crystal, case, method, remark, nuclear quadrupole coupling constant C_Q of ⁶⁷Zn [MHz]
underdense amorphous InGaZnO4 of density 5.53 g/cm³, "Zn atom (bonded to 4 O at 1.88 to 2.16 Å), quenched structure 1, no defects", HSE06 on r2SCAN geometries, "such values missed their lab check; a learned potential made the glass; the sign means little, as η is near 1", -26.6